Q: What does RPBE give for Mg2CdZnSe4 [R-3m]?
A: The arithmetic mean of the Voigt and Reuss shear moduli is 34.84 GPa, the Young's modulus (Voigt–Reuss–Hill average) is 87.60 GPa, the elastic modulus C11 is 107.4 GPa, the elastic modulus C12 is 37.02 GPa and the elastic modulus C13 is 35.99 GPa.

Q: What does PET-OMat-S (machine-learned potential) give for orthorhombic ZrTi3Si4 [Cmc2_1, orthorhombic] (+3% biaxial strain in the (100) plane, other dimensions held)?
A: The strain energy is 27.02 meV atom⁻¹ and the half-trace of the in-plane stress tensor (compression negative) is 8.655 GPa.

Q: What does DFT (PBEsol) give for InGaO3 [R3m]?
A: The heat of formation is -1.82 eV/atom.

Q: What does DFT (PBE) give for cubic NbZn3 [Pm-3m, cubic] (on the lattice of MnZn3)?
A: The bulk modulus B is 190 GPa.

Task: estimate the DFT (LDA) result for trigonal K2AgI3 [P-3m1, trigonal] (remark: doubtful: it includes the strain energy of another functional's geometry).
Answer: heat of formation -1.24 eV/atom

Task: estimate the optB88-vdW result for ZrSi2O6 [C222] (-2% uniaxial strain along [100]).
Answer: calculated E_gap 4.87 eV

Q: What does DFT (PBEsol) give for tetragonal Cs2Pb2Cl3Br3 [P-4m2, tetragonal] (+2% biaxial strain in the (001) plane)?
A: The V/N is 39.3 Å³/atom.

Task: estimate the DFT (PBEsol) result for orthorhombic Cd3Se2Te [Cmc2_1, orthorhombic] (+1% biaxial strain in the (010) plane).
Answer: V/N 30.5 Å³/atom

Q: What does DFT (PBEsol) give for a sheet of TiMoTe4 (on the lattice of WMoTe4)?
A: The mean density of states in a window of roughly ±0.2 eV centred on EF is 0.812 states/eV per atom.

Q: What does DFT (r2SCAN) give for rhombohedral Sc3AsS3 [R3m, rhombohedral] (on the lattice of Tl3AsS3)?
A: The calculated lowest direct band-gap energy E_dir is 0.661 eV.

Q: What does PBE+D3(BJ) give for monoclinic Hf2Br3Cl3 [Cm, monoclinic] (-2% biaxial strain in the (001) plane)?
A: The a is 5.916 Å, the cell length b is 10.70 Å, the c is 6.431 Å, the ρ is 5.734 g/cm^3, the mean distance to the closest neighbouring atom is 2.530 Å and the min. Cl–1NN distance is 2.457 Å.

Task: estimate the DFT (PBEsol) result for trigonal CdMgSSe [P3m1, trigonal].
Answer: calculated E_gap 1.37 eV

Task: estimate the PBE+D3(BJ) result for rhombohedral NaBiS2 (sodium bismuth sulfide) [R-3m, rhombohedral] (-1.5% biaxial strain in the (0001) plane).
Answer: V/N 22.8 Å³/atom

Task: estimate the hybrid DFT (HSE06) result for tetragonal InGa2AlP4 [P-4m2, tetragonal].
Answer: calculated E_gap 2.12 eV

Q: What does WC give for monoclinic Pb2GeSi [C2/m, monoclinic]?
A: The mean density of states in a window of roughly ±0.2 eV centred on EF is 0.373 states/eV per atom.

Q: What does DFT (PBEsol) give for MoPt2-type VNi2?
A: The heat of formation is -0.26 eV/atom.

Q: What does DFT (PBE) give for cubic Ti4IrCo6Ge6 [Im-3m, cubic]?
A: The net magnetization is 0.00 μ_B/atom.

Task: estimate the MACE-MPA-0 (machine-learned potential) result for YSbO4 [I41/amd].
Answer: arithmetic mean of the Voigt and Reuss shear moduli 46.64 GPa, Young's modulus (Voigt–Reuss–Hill average) 123.5 GPa, elastic modulus C11 189.7 GPa, elastic modulus C12 55.32 GPa, elastic modulus C13 82.26 GPa and elastic modulus C33 253.0 GPa

Task: estimate the DFT (PBEsol) result for monoclinic Zr4PtZn [C2/m, monoclinic].
Answer: a 11.32 Å, cell length b 3.313 Å, c 6.525 Å, ρ 8.848 g/cm^3, mean distance to the closest neighbouring atom 2.866 Å and lattice angle β of the conventional cell 106.4 degrees

Task: estimate the PET-OMat-S (machine-learned potential) result for trigonal Ti8Al4CN3 [P-3m1, trigonal] (+1.5% biaxial strain in the (10-10) plane).
Answer: V/N 13.8 Å³/atom

Q: What does PBE+D3(BJ) give for Ag2PNS4 [Cm]?
A: The mean density of states in a window of roughly ±0.2 eV centred on EF is 0.395 states/eV per atom.

Task: estimate the GLLB-SC result for trigonal SiGe [P3m1, trigonal] (at 4 GPa).
Answer: CBM effective mass 0.31 m_0

Q: What does DFT (r2SCAN) give for Mn2PdZn [P4/mmm] (+2.4% biaxial strain in the (001) plane) (remark: not the ground state)?
A: The net magnetization is 2.09 μ_B/atom.

Task: estimate the DFT (r2SCAN) result for tetragonal SrZnVO4 [I4mm, tetragonal].
Answer: calculated E_gap 0.00 eV